DFT results

compound  system  functional  remark  result
amorphous Si70P16Ca14 oxide  -  r2SCAN+rVV10  a learned potential made the glass; the cells have voids  minimum thermal conductivity κ<sub>min</sub> at 300 K from the Cahill model 1.0 W/(m·K); high-temperature limit of the Cahill-Pohl minimum thermal conductivity 1.2 W/(m·K); longitudinal acoustic velocity 5.61 km/s; shear sound velocity 3.29 km/s
glassy Te<sub>0.4</sub>Si<sub>0.36</sub>Ge<sub>0.24</sub>  -  r2SCAN+rVV10  a learned potential made the glass  specific heat capacity in the harmonic approximation at 500 K 0.306 kJ/(kg K); specific heat capacity in the harmonic approximation at 600 K 0.309 kJ/(kg K)
glassy S<sub>0.59</sub>Ge<sub>0.21</sub>As<sub>0.2</sub>  -  r2SCAN with HSE06's shift  a learned potential made the glass; this method failed a lab check: Tauc gap, between like materials  calculated Tauc band gap 2.201 eV
glassy Hf<sub>0.59</sub>Al<sub>0.29</sub>Zr<sub>0.12</sub>O<sub>x</sub>  -  r2SCAN+rVV10  a learned potential made the glass  specific heat capacity in the harmonic approximation at 500 K 0.406 kJ/(kg K); specific heat capacity in the harmonic approximation at 600 K 0.422 kJ/(kg K)
amorphous Mg53Si47 oxide  -  a learned potential  -  volumetric mass density 2.655 g/cm^3; atomic number density 79.623 atoms/nm³; mean cation coordination number 4.427
glassy indium-gallium-zinc-oxygen (14.3 at.% In, 14.3 at.% Ga, 14.3 at.% Zn and 57.1 at.% O)  Sn dopant on a Zn site (Sn<sub>Zn</sub>), mean over sites  HSE  this method missed its lab check; a learned potential made the glass; only 1 of 6 sites gave a value  +1 → +2 charge transition level above the valence band top, atoms fixed in the relaxed structure of charge state +1 1.26 eV; vertical defect level below E<sub>c</sub>, charge state +1 to +2 1.25 eV
glassy SiBH (atomic ratio Si:B:H = 61:33:6, mass density 2.066 g cm⁻³)  -  r2SCAN+rVV10  a learned potential made the glass  Young's modulus (Y) 110.080 GPa; average atomic coordination 4.497; average bond length d<sub>avg</sub> 2.138 angstrom; formation energy per atom (E<sub>form</sub>) 0.302 eV per atom; calculated pressure -3.858 GPa
amorphous Co75Ga12Zr7B6  -  r²SCAN  a learned potential made the glass  density d 8.40 g/cm^3
glassy Hf<sub>0.4</sub>Ta<sub>0.35</sub>Si<sub>0.25</sub>O<sub>x</sub>  -  r2SCAN+rVV10  a learned potential made the glass  mean Born effective charge (BEC) on hafnium atoms 4.95 e; mean Born effective charge (BEC) on oxygen atoms -2.26 e; mean Born effective charge (BEC) on silicon atoms 3.70 e; mean Born effective charge (BEC) on tantalum atoms 5.71 e
glassy Ta<sub>0.55</sub>Ti<sub>0.32</sub>Si<sub>0.13</sub>O<sub>x</sub>  -  r2SCAN+rVV10  a learned potential made the glass  volumetric mass density 5.823 g/cm^3; Young's modulus (Y) 88.110 GPa; mean cation coordination number 5.280; average bond length d<sub>avg</sub> 1.906 angstrom; formation energy per atom (E<sub>form</sub>) -3.076 eV per atom
glassy Si<sub>0.68</sub>Al<sub>0.21</sub>B<sub>0.11</sub>O<sub>x</sub>  -  r2SCAN with HSE06's shift  a learned potential made the glass  calculated Tauc band gap 7.013 eV; n at 633 nm 1.492
glassy Si<sub>0.62</sub>Al<sub>0.22</sub>Ca<sub>0.16</sub>O<sub>x</sub>  -  r2SCAN+rVV10  a learned potential made the glass  specific heat capacity in the harmonic approximation at 500 K 0.955 kJ/(kg K); specific heat capacity in the harmonic approximation at 600 K 1.01 kJ/(kg K)